Computed values

SnGe₂SeTe₂ in I4/mmm by DFT-PBEsol -> Voigt–Reuss–Hill shear modulus 34.15 GPa, VRH-averaged elastic modulus E 84.98 GPa, elastic tensor component C11 107.0 GPa, elastic tensor component C12 58.18 GPa, elastic tensor component C13 2.75 GPa, elastic tensor component C33 157.1 GPa
Zn4MnSe4Te in I-4 by PET-OMat-S (machine-learned potential) -> Voigt–Reuss–Hill shear modulus 21.26 GPa, VRH-averaged elastic modulus E 56.04 GPa, elastic tensor component C11 74.99 GPa, elastic tensor component C12 36.94 GPa, elastic tensor component C13 42.52 GPa, elastic tensor component C33 68.42 GPa
Rh₂Cd₂RbKCl₁₂ in C2 by PET-OMat-S (machine-learned potential) -> Voigt–Reuss–Hill shear modulus 7.41 GPa, VRH-averaged elastic modulus E 19.45 GPa, Poisson's ratio νH in the Hill approximation 0.313, longitudinal sound velocity vl (polycrystalline) 3.000 km/s, isotropic aggregate VS 1.565 km/s, θD from the mean sound velocity 167.9 K
CoNbSi in F4̄3m by SevenNet-l3i5 (machine-learned potential) -> Voigt–Reuss–Hill shear modulus 33.88 GPa, VRH-averaged elastic modulus E 95.67 GPa, elastic tensor component C11 241.0 GPa, elastic tensor component C12 150.5 GPa, elastic tensor component C44 27.89 GPa, Poisson's ratio νH in the Hill approximation 0.412
cubic BaSnO3 in Pm-3m, at 2 GPa by DFT-r2SCAN -> Voigt–Reuss–Hill shear modulus 106.5 GPa, VRH-averaged elastic modulus E 263.8 GPa, elastic tensor component C11 311.4 GPa, elastic tensor component C12 96.77 GPa, elastic tensor component C44 105.9 GPa, Poisson's ratio νH in the Hill approximation 0.239 [experiment: BaSnO3 (Pm-3m) at ambient pressure: Young's modulus 244 GPa (ceramic, 298 K, 95% dense); BaSnO3 (cubic, Pm-3m) at ambient pressure: shear modulus 99.9 GPa (ceramic, 298 K, about 95% dense), Poisson's ratio 0.22 (ceramic)]
InAl₃As₃Bi in Amm2 by SevenNet-l3i5 (machine-learned potential) -> Voigt–Reuss–Hill shear modulus 20.61 GPa, VRH-averaged elastic modulus E 54.33 GPa, Poisson's ratio νH in the Hill approximation 0.318, longitudinal sound velocity vl (polycrystalline) 4.050 km/s, isotropic aggregate VS 2.092 km/s, θD from the mean sound velocity 230.3 K
Pb₂SrN₂ in P3̄m1 by DFT-PBEsol -> Voigt–Reuss–Hill shear modulus 29.19 GPa, VRH-averaged elastic modulus E 72.30 GPa, elastic tensor component C11 134.3 GPa, elastic tensor component C12 42.78 GPa, elastic tensor component C13 19.04 GPa
AlInAsSb in Pmc2₁, on the lattice of InAlPSb by DFT-r2SCAN -> Voigt–Reuss–Hill shear modulus 30.50 GPa, VRH-averaged elastic modulus E 80.14 GPa, Poisson's ratio νH in the Hill approximation 0.314, longitudinal sound velocity vl (polycrystalline) 4.659 km/s, isotropic aggregate VS 2.427 km/s
BaPb2Te3 in P-3m1 by PET-OMAD-S (machine-learned potential) -> Voigt–Reuss–Hill shear modulus 19.51 GPa, VRH-averaged elastic modulus E 49.76 GPa, elastic tensor component C11 61.39 GPa, elastic tensor component C12 19.08 GPa, elastic tensor component C13 29.98 GPa, elastic tensor component C33 51.54 GPa
AgRb₅O₂Te in P4/mmm, on the lattice of Cs5AgO2Te by MACE-MPA-0 (machine-learned potential) -> Voigt–Reuss–Hill shear modulus 6.56 GPa, VRH-averaged elastic modulus E 15.91 GPa, elastic tensor component C11 17.62 GPa, elastic tensor component C12 3.30 GPa, elastic tensor component C13 5.47 GPa, elastic tensor component C33 19.84 GPa
CuNi₂Au₄Co in P4mm by EAM (force field) -> Voigt–Reuss–Hill shear modulus 38.53 GPa, VRH-averaged elastic modulus E 106.2 GPa, elastic tensor component C11 210.5 GPa, elastic tensor component C12 108.7 GPa, elastic tensor component C13 134.6 GPa, elastic tensor component C33 146.0 GPa
VCa₂O₄ in I4/mmm by DFT-HSE06 -> Voigt–Reuss–Hill shear modulus 86.54 GPa, VRH-averaged elastic modulus E 218.0 GPa, elastic tensor component C11 281.6 GPa, elastic tensor component C12 53.24 GPa, elastic tensor component C13 98.26 GPa, elastic tensor component C33 306.9 GPa
Ta3Cr4 in I4/mmm, on the lattice of Ta3Nb4 by MACE-MPA-0 (machine-learned potential) -> Voigt–Reuss–Hill shear modulus 30.68 GPa, VRH-averaged elastic modulus E 56.89 GPa, elastic tensor component C11 66.85 GPa, elastic tensor component C12 -26.68 GPa, elastic tensor component C13 -4.42 GPa, elastic tensor component C33 97.24 GPa
PdSr₅ in P4/mmm by SevenNet-0 (machine-learned potential) -> Voigt–Reuss–Hill shear modulus 6.68 GPa, VRH-averaged elastic modulus E 17.62 GPa, elastic tensor component C11 36.91 GPa, elastic tensor component C12 4.76 GPa, elastic tensor component C13 9.24 GPa, elastic tensor component C33 26.32 GPa
BaMgZn5P2 in P4/mmm by MACE-MPA-0 (machine-learned potential) -> Voigt–Reuss–Hill shear modulus 21.86 GPa, VRH-averaged elastic modulus E 57.56 GPa, elastic tensor component C11 97.47 GPa, elastic tensor component C12 37.46 GPa, elastic tensor component C13 28.23 GPa, elastic tensor component C33 89.53 GPa
V₂NbGe in Ama2 by PET-MAD-S 1.6 (machine-learned potential) -> Voigt–Reuss–Hill shear modulus 68.98 GPa, VRH-averaged elastic modulus E 179.7 GPa, Poisson's ratio νH in the Hill approximation 0.302, longitudinal sound velocity vl (polycrystalline) 5.664 km/s, isotropic aggregate VS 3.014 km/s, θD from the mean sound velocity 410.0 K